Simulation summary

| formula | space group | theory | modulus of rigidity (G) [GPa] | Young's modulus [GPa] | Poisson's ratio | mass per unit volume [g/cm^3] | bulk modulus of elasticity [GPa] | universal anisotropic index |
|---|---|---|---|---|---|---|---|---|
| tetragonal Y2Ni3AuGe4 | P-4m2 | DFT (r2SCAN) | 52.0 | 137 | 0.32 | 8.41 | 129 | 0.31 |